Simulation summary

When a free-standing (001) slab of monoclinic (P21/c) Hf0.5Zr0.5O2 with 6 cation layers (Hf and Zr in alternate planes, 2×1 cell, bare, doped with 1 Ti for Hf per 53 Å² cell, dopants in the middle layers) is calculated with r²SCAN on r²SCAN+rVV10 geometries (remark: not checked against measurements), the E_sol (from rutile TiO2, releasing m-HfO2) is 0.233 eV per Ti.
We ran one-shot HSE06 on r²SCAN+rVV10 orbitals and geometries on a free-standing (010) film of 6 cation layers cut from polar orthorhombic (Pca21) ZrO2 (polar axis c, 2×1 cell, bare, doped with 1 Ti for Zr per 54 Å² cell, dopants in the middle layers) (remark: not checked against measurements) and found that its E_sol (from rutile TiO2, releasing m-ZrO2) is 0.123 eV per Ti.